| formula | space group | system | method | remark | κ_L at 200 K [W/mK] | κ_L at 400 K [W/mK] | κ_L at 600 K [W/mK] |
|---|---|---|---|---|---|---|---|
| wurtzite InN | P63mc, no. 186 | silicon incorporated on the indium sublattice, charge +1, no free-carrier scattering, 1e20 defects/cm³, averaged over directions | HSE06 (partly with r²SCAN force constants) + T-matrix and Boltzmann transport | the same calculation in r2SCAN missed its lab check on dopants that give free carriers; the defect's scattering is probably a little low | 97.4 | 51.3 | 35.5 |
| wurtzite GaN | - | niobium incorporated on the gallium sublattice, charge +1, 1 unpaired electron, no free-carrier scattering, 1e20 defects/cm³, averaged over directions | PBEsol (partly with r²SCAN force constants) + T-matrix and Boltzmann transport | the same calculation in r2SCAN missed its lab check on dopants that give free carriers; the defect's scattering is probably a little low; leaves out scattering by the defect's spin or reorientation; from a small supercell, whose images affect the defect strongly; sensitive to a small gap between the defect's levels | 141 | 84.0 | 61.1 |
| monoclinic Ga2O3 | - | cerium incorporated on the gallium sublattice, octahedral Ga site, charge +1, no free-carrier scattering, 1e20 defects/cm³, averaged over directions | HSE06 (partly with r²SCAN force constants) + T-matrix and Boltzmann transport | the same calculation in r2SCAN missed its lab check on dopants that give free carriers; the defect's scattering is probably a little low | 17.4 | 9.17 | 6.41 |
| zinc-blende InAs | F-43m | Cr on In's site, charge +1, 2 unpaired electrons, no free-carrier scattering, 1e20 defects/cm³ | HSE06 (partly with r²SCAN force constants) + T-matrix and Boltzmann transport | the same calculation in r2SCAN missed its lab check on dopants that give free carriers; the defect's scattering is probably a little low; leaves out scattering by the defect's spin or reorientation | 23.5 | 13.1 | 8.87 |
| bixbyite In2O3 | Ia-3 | Mn on In's site, C2-symmetric In site, charge +1, 3 unpaired electrons, no free-carrier scattering, 1e20 defects/cm³ | HSE06 (partly with r²SCAN force constants) + T-matrix and Boltzmann transport | the same calculation in r2SCAN missed its lab check on dopants that give free carriers; the defect's scattering is probably a little low; leaves out scattering by the defect's spin or reorientation | 19.4 | 8.76 | 5.97 |
| rutile GeO2 | P42/mnm, no. 136 | interstitial aluminum atom, charge +3, no free-carrier scattering, 1e20 defects/cm³, averaged over directions | PBEsol (partly with r²SCAN force constants) + T-matrix and Boltzmann transport | the same calculation in r2SCAN missed its lab check on dopants that give free carriers; the defect's scattering is probably a little low | 39.5 | 21.5 | 15.1 |
| 3C-SiC | F-43m | Cu on C's site, neutral, 3 unpaired electrons, 1e20 defects/cm³ | r²SCAN + T-matrix and Boltzmann transport | this method missed its lab check; leaves out scattering by the defect's spin or reorientation; may not be converged in the phonon mesh | 298 | 170 | 122 |
| alpha-BeO | - | phosphorus incorporated on the beryllium sublattice, charge +1, no free-carrier scattering, 1e20 defects/cm³, averaged over directions | HSE06 (partly with r²SCAN force constants) + T-matrix and Boltzmann transport | the same calculation in r2SCAN missed its lab check on dopants that give free carriers; the defect's scattering is probably a little low; from a small supercell, whose images affect the defect strongly | 134 | 107 | 84.3 |
| zincblende Ge0.5Si0.5 | F-43m, no. 216 | magnesium incorporated on the silicon sublattice, ordered model, neutral, 2 unpaired electrons, 1e20 defects/cm³ | r²SCAN + T-matrix and Boltzmann transport | this method missed its lab check; leaves out scattering by the defect's spin or reorientation; the change in the bonds probably reaches beyond the atoms calculated; rough, as its electronic state depends on the k-points; the real, disordered material conducts heat much less well; sensitive to a small gap between the defect's levels | 56.7 | 34.3 | 26.3 |
| zincblende InP | F-43m, no. 216 | interstitial nitrogen atom, neutral, 1 unpaired electron, 1e20 defects/cm³ | HSE06 (partly with r²SCAN force constants) + T-matrix and Boltzmann transport | the same calculation in r2SCAN missed its lab check; leaves out scattering by the defect's spin or reorientation; from a small supercell, whose images affect the defect strongly; rough, as an atom is too loosely held to be harmonic | 37.9 | 21.4 | 15.0 |
| wurtzite AlN | - | interstitial cobalt atom, charge +1, 2 unpaired electrons, no free-carrier scattering, 1e20 defects/cm³, averaged over directions | r²SCAN + T-matrix and Boltzmann transport | this method missed its lab check on dopants that give free carriers; the defect's scattering is probably a little low; leaves out scattering by the defect's spin or reorientation | 230 | 120 | 84.7 |
| sapphire (Al2O3) | - | tantalum incorporated on the aluminum sublattice, neutral, 2 unpaired electrons, 1e20 defects/cm³, averaged over directions | r²SCAN + T-matrix and Boltzmann transport | this method missed its lab check; leaves out scattering by the defect's spin or reorientation; may not be converged in the phonon mesh | 35.2 | 18.8 | 13.4 |